First-principles data

marcasite-type RhN2, +0.8% uniaxial deformation along [010] / DFT-LDA / density of states within about 0.2 eV of the Fermi level 0.537 states/eV per atom
monoclinic Ni2Pt3Co2 (#8) / EAM (force field) / bulk modulus 207 GPa
orthorhombic GeCPb6 (#35) / v2-sregTM (remark: doubtful) / density of states within about 0.2 eV of the Fermi level 0.335 states/eV per atom
monoclinic Al4Cu2MoNb (#5) / hybrid DFT (HSE06) / density of states within about 0.4 eV of the Fermi level 0.432 states/eV per atom
Pt2VTeSe5 (Cm) / WC / volume 21.2 Å³ per atom
orthorhombic Pt2Nb (#71) / vdW-DF2 / bulk modulus 190 GPa
tetragonal AlIn2P2As (#139) / DFT (PBEsol) / lattice constant a 3.805 Å / lattice constant c 16.25 Å / density 5.553 g/cm³ / mean distance to the nearest neighbour 2.628 Å
trigonal InGeP (#156) / PET-OMAD-S (machine-learned potential) / volume 20.8 Å³ per atom